Q: What does r2SCAN+rVV10 give for K2 Tb1 Te4 Y1 (P2/m)?
A: The mean atoms-in-molecules (AIM) charge on K is 0.79 e, the mean atoms-in-molecules (AIM) charge on Tb is 1.79 e, the mean atoms-in-molecules (AIM) charge on Y is 1.89 e and the mean atoms-in-molecules (AIM) charge on Te is -1.32 e.

Task: estimate the r2SCAN+rVV10 result for C14H18N4O4S2 (P-1).
Answer: mean Bader atomic volume of carbon 10.1 Å³, mean Bader atomic volume of hydrogen 5.7 Å³, mean Bader atomic volume of oxygen 16.6 Å³, mean Bader atomic volume of nitrogen 18.3 Å³ and mean Bader atomic volume of sulfur 17.7 Å³

Task: estimate the r2SCAN+rVV10 result for Ag1 Sb1 Sn2 (R-3m).
Answer: ratio of absorption cross-section to particle volume for a small sphere suspended in water at wavelengths of 400 to 700 nm 6.7 μm²/μm³ and ratio of absorption cross-section to particle volume for a small sphere suspended in water at wavelengths of 700 to 1350 nm 1.9 μm²/μm³

Q: What does DFT (r2SCAN) give for Al2 Cd1 O6 Te1 (C2/c)?
A: The mean atoms-in-molecules (AIM) charge on Cd is 1.36 e, the mean atoms-in-molecules (AIM) charge on Al is 2.57 e, the mean atoms-in-molecules (AIM) charge on Te is 2.44 e and the mean atoms-in-molecules (AIM) charge on O is -1.49 e.